Simulation summary

gas-phase dissociation SiMe2(NHMe) → SiMe(NHMe) + CH3 | CCSD(T)//ωB97X-D3(BJ) (remark: not checked against measurements) | bond dissociation energy at 0 K: 1.96 eV
gas-phase bond fission of WOBr4 yielding WBr4 + O | CCSD(T)//ωB97X-D3(BJ) (remark: not checked against measurements; some of this molecule's thresholds have a large triples correction) | bond dissociation energy at 0 K: 5.97 eV
the gas-phase dissociation SiEt(OMe)2 → Si(OMe)2 + C2H5 | CCSD(T)//ωB97X-D3(BJ) (remark: not checked against measurements) | bond dissociation energy at 0 K: 1.50 eV
gas-phase bond fission of InO(OH) yielding In(OH) + O | B2GP-PLYP-D3(BJ)//ωB97X-D3(BJ) (remark: not checked against measurements) | bond dissociation energy at 0 K: 2.34 eV
gas-phase dissociation WCl5(SMe) → WCl4(SMe) + Cl | B2GP-PLYP-D3(BJ)//ωB97X-D3(BJ) (remark: not checked against measurements) | bond dissociation energy at 0 K: 2.09 eV
gas-phase dissociation Ru(PMe3) → Ru + PMe3 | CCSD(T)//ωB97X-D3(BJ) (remark: not checked against measurements; an atom's spin-orbit lowering may be too small) | bond dissociation energy at 0 K: 1.62 eV
gas-phase dissociation GaH(NMe3) → GaH + NMe3 | B2GP-PLYP-D3(BJ)//ωB97X-D3(BJ) (remark: not checked against measurements) | bond dissociation energy at 0 K: 0.66 eV
gas-phase bond fission of SiClBr3 yielding SiClBr2 + Br | B2GP-PLYP-D3(BJ)//ωB97X-D3(BJ) (remark: not checked against measurements) | bond dissociation energy at 0 K: 3.76 eV